compound  case  functional  remark  result
gas-phase reaction Ru(cymene)(chd) → Ru(cymene) + chd  chd: 1,3-cyclohexadiene, cymene: p-cymene  a collision-limit estimate on r2SCAN-D4//PBE0-D3(BJ) with Lindemann falloff  not checked against measurements; the products need a change of spin  log10 of an upper bound on the rate constant in s⁻¹ (300 °C, in 100 Pa of N2) -12.0
Si–O hydrolysis (cluster: Si(OH)3-OSi(OH)3, model for: SiO2, reagent and solvent: water)  3 further explicit waters, in pure water, associative path  LC-ωPBE-D3(BJ)/SMD//B3LYP-D4  this method missed its lab check; the change with temperature is unreliable  log10 of the Eyring rate per bond in s⁻¹ (80 °C, in pure water) -0.5; log10 of the Eyring rate per bond in s⁻¹ (160 °C, in pure water) 0.1
gas-phase ion-pair formation e⁻ + InH2(tBu) → InH2⁻ + tBu⁺ + e⁻  -  CCSD(T)//ωB97X-D3(BJ)  not checked against measurements  thermochemical threshold energy at 0 K 7.69 eV
gas-phase reaction SiCl3(OAc) → SiCl3 + OAc  -  PBE0-D3(BJ)  -  shortest Si-O distance to the leaving ligand in the reactant 1.649 Å; longest Si-O distance to the leaving ligand in the reactant 2.922 Å; total Wiberg-Mayer bond order to the leaving ligand 0.73; relaxed force constant of the bond that breaks 406 N/m; Bader charge on the leaving ligand in the reactant -0.82 e; electronic dissociation energy to unrelaxed fragments 484 kJ/mol